According to DFT (r2SCAN), an ordered alloy with Te on 1 of 16 Ru sites in Ru (P63/mmc) (neutral Ru15Te cell of symmetry P-6m2, in tension along [0001], other stresses relaxed) (remark: run without spin, though a magnetic state lies lower at the highest stress) has a length of the most stretched Ru–Ru bond at 10% tensile strain of 2.990 Å, a length of the most stretched Ru–Ru bond at 11.2% tensile strain of 3.031 Å, a length of the most stretched Ru–Ru bond at 12.5% tensile strain of 3.084 Å and a length of the most stretched Ru–Ru bond at 15% tensile strain of 3.183 Å.